Calculated properties

- tetragonal GaAuTe2 in I-42d, no. 122: PET-OMat-S+D3(BJ) (machine-learned potential) (remark: without LO-TO splitting) highest phonon wavenumber at q = 0 (without LO–TO splitting) 197 cm⁻¹